Calculated properties

formula  symmetry  case  method  electronic DOS in a window of about ±0.4 eV centered on the Fermi energy [states/eV per atom]
Ti3NbMn4  Pmmm  -  DFT (PBEsol)  1.019
Cs2AgPbCl6  I4/m  Br atom occupying a Cl lattice site (site 1 of 2), 1 in every 18 substituted  optPBE-vdW  0.156